Q: What does LDA give for AgCu<sub>2</sub>In in F-43m (fixed Li<sub>2</sub>AgIn cell)?
A: The DOS near E<sub>F</sub> (about ±0.2 eV) is 0.289 states/eV per atom and the mean Fermi speed is 12.29 10⁵ m/s.

Task: estimate the PET-OMat-S (machine-learned potential) result for C<sub>3</sub>NTi<sub>4</sub> in R-3m.
Answer: volume per atom 10 Å³/atom

Task: estimate the PBEsol result for Ag2Li3F5 in I4/mmm (remark: doubtful).
Answer: DOS near E<sub>F</sub> (about ±0.2 eV) 0.223 states/eV per atom

Task: estimate the r2SCAN result for Al<sub>6</sub>N<sub>5</sub>P in P3m1.
Answer: DOS near E<sub>F</sub> (about ±0.4 eV) 0.046 states/eV per atom